Mg5ZnO6 (C2/m), +2.4% biaxial strain in the (001) plane, other dimensions held / PBE+D3 / m_e* 0.31 m_0
L12 Fe₃Pd (Pm3̄m, #221) / PET-OMat-S (machine-learned potential) / min. optical phonon freq. at Γ (imag. as negative) 132.0 cm⁻¹
In3GaAs4 (R3m), +0.8% biaxial strain in the (0001) plane / DFT-r2SCAN (remark: without LO-TO splitting) / ω_max(Γ) 251 cm⁻¹
Ru₂GaP (P2₁, #4), -3% [001] uniaxial strain / DFT-PBEsol / average volume per atom 13.3 Å3/atom
AlGaP2O8 (C2) / MACE-MPA-0+D3(BJ) (machine-learned potential) / average volume per atom 14.3 Å3/atom
FeSe (iron selenide) (P6₃/mmc, #194) / DFT (LDA) / electronic DOS in a window of about ±0.2 eV centered on the Fermi energy 1.108 states/eV per atom / average v_F 2.666 10⁵ m/s / spin polarization near E_F -27.40 % / largest local spin magnetic moment μ_spin 1.558 μ_B
In₂AlBN₄ (Cm, #8) / AM05 / m_e* 0.17 m_0
BaSrOS (R3m, #160) / DFT (LDA) (remark: doubtful: it includes the strain energy of another functional's geometry) / heat of formation -2.46 eV per atom
Mo₂S₃Te (Pmn2₁, #31) / PBE+D3(BJ) / mass per unit volume 6.042 g/cc / mean NN distance 2.451 Å / cell length a 3.235 Å / unit cell dimension b 5.565 Å / cell parameter along the c axis 12.69 Å / mean distance d_avg of the 6 nearest atoms from the Mo site 2.482 Å
GaY₃N₄ (P4̄3m, #215) / DFT-PBE / cell length a 5.105 Å / mass per unit volume 4.899 g/cc / mean NN distance 2.139 Å
InBAs₂ (R3m, #160) / DFT-r2SCAN / electronic DOS in a window of about ±0.2 eV centered on the Fermi energy 0.069 states/eV per atom
HfZrCN (R3m, #160), ε_biax = -1.5% in the (0001) plane / PET-OMAD-S (machine-learned potential) / elastic strain energy 7.858 meV/atom / average in-plane stress (tensile positive) -7.075 GPa